Formula & Space group & Method & Result \\
\hline
Ni3Pd5Se (nickel palladium selenide) & Amm2, orthorhombic & r²SCAN & theoretical density 10.04 g cm⁻³; energy relative to competing phases 76 meV per atom; E_coh 4.14 eV/atom; total DOS at the Fermi energy 0.62 per eV per atom \\
Sc3Se5 (scandium selenide) & P-1, triclinic & r2SCAN+rVV10 & theoretical density 4.57 g cm⁻³; energy relative to competing phases 74 meV per atom; E_coh 5.05 eV/atom \\
Mn2Ga6P & Cmm2 & r²SCAN & theoretical density 5.89 g cm⁻³; energy relative to competing phases 87 meV per atom; E_coh 3.15 eV/atom; total DOS at the Fermi energy 0.28 per eV per atom \\
Sr3MgTcO6 (strontium magnesium technetium oxide) & R-3c, rhombohedral & r²SCAN & theoretical density 5.30 g cm⁻³; energy relative to competing phases 26 meV per atom; E_coh 5.49 eV/atom \\
Ca2RuO5 (calcium ruthenium oxide) & P212121, orthorhombic & r²SCAN & theoretical density 4.37 g cm⁻³; energy relative to competing phases 57 meV per atom; E_coh 5.24 eV/atom \\
GaSi2 (gallium silicide) & Pmna, orthorhombic & r²SCAN & theoretical density 3.46 g cm⁻³; energy relative to competing phases 38 meV per atom; E_coh 4.02 eV/atom; total DOS at the Fermi energy 0.14 per eV per atom \\
Sc16IrZnGa6Al8 & Fm-3m, cubic & PBEsol & theoretical density 4.58 g cm⁻³; energy relative to competing phases 44 meV per atom; total DOS at the Fermi energy 0.44 per eV per atom \\
Nb2V4InSn & Amm2 & r²SCAN & theoretical density 7.67 g cm⁻³; energy relative to competing phases 12 meV per atom; E_coh 4.80 eV/atom; total DOS at the Fermi energy 0.76 per eV per atom \\